HfZr in P-6m2, #187 was studied in phonons alone in PBEsol, at 300 K, where its mean free path of electrons at 300 K equals 4.0 nm.
PtCuBe2 in I4/mmm, #139 was studied in r2SCAN with the coupling to phonons, where its Sommerfeld coefficient γ in r2SCAN equals 4.45 mJ/(mol K²).
Within PBE, Na2PdAg3 in R-3m, #166 is found to have a density of 6.37 g/cm³, an energy above competing phases of -24 meV/atom, a cohesive energy of 2.39 eV/atom and a states at Fermi level of 0.27 per eV per atom.
RbVTeO6 in Ima2, #46 was studied in r2SCAN+rVV10, where its volume equals 13.9 Å³ per atom.
Within r2SCAN, MgHf3N4 in Pm-3m is found to have a width of the clear window above the lowest plasmon of 1.01 eV, a width of the hyperbolic range of photon energy of 0.00 eV, a chroma C* of 41, a lightness L* of 75, a redness a* of -13 and a yellowness b* of 38.
Within HSE06, Zn2SnTe4 in I-4 is found to have a computed least direct gap of 1.24 eV, a density of 5.56 g/cm³ and an energy above competing phases of 18 meV/atom.
LaIr3Be2 in P6/mmm, #191 was studied in r2SCAN, where its volume equals 15.1 Å³ per atom.
Within rev-vdW-DF2, SrBi3O4Br3 in I4mm, #107 is found to have a net moment of 0.00 μB per atom.
Na3Zn2SbO6 in C2/m, #12 was studied in r2SCAN, where its computed band gap equals 2.84 eV.
SrTaN2 in P4/nmm was studied in r2SCAN, where its energy of formation equals -1.18 eV per atom.
Cs2RbKBr4 in R-3m, #166 was studied in r2SCAN+rVV10, where its density equals 3.51 g/cm³, its energy above competing phases equals 29 meV/atom and its cohesive energy equals 3.15 eV/atom.
SrCdIn in Pnma was studied in r2SCAN, where its density equals 5.96 g/cm³, its energy above competing phases equals 9 meV/atom, its cohesive energy equals 2.27 eV/atom and its states at Fermi level equals 0.45 per eV per atom.
PbLa2Se4 in I-42d, #122 was studied in a learned potential, harmonic, on a structure that the potential relaxed and DFT didn't, where its lowest optical phonon at Γ (negative if imaginary) by a learned potential equals 32 cm⁻¹, its highest phonon at Γ without the LO shift by a learned potential equals 177 cm⁻¹, its lowest phonon among the waves that double the cell (negative if imaginary) by a learned potential equals 35 cm⁻¹, its most imaginary phonon (negative, or 0 if there is none) by a learned potential equals 0 cm⁻¹, its top of the phonon spectrum by a learned potential equals 200 cm⁻¹ and its mean phonon frequency by a learned potential equals 112 cm⁻¹.
Li2VO2N in Cmcm was studied in the Bethe-Salpeter equation (on r2SCAN's bands), where its binding energy of the lowest singlet exciton by the Bethe-Salpeter equation equals 1.200 eV, its height of the first bright exciton above the lowest singlet equals 19 meV, its total oscillator strength of the first bright exciton equals 4.06 per nm³ and its height of the lowest singlet exciton above the lowest triplet equals 83.5 meV.
Within isotropic Eliashberg theory in PBEsol, LiRhIn2 in Fm-3m, #225 is found to have a superconducting temperature by isotropic Eliashberg theory of 0.0 K.
lithium cadmium borate in P-6, #174 was studied in r2SCAN+rVV10, where its net moment equals 0.00 μB per atom.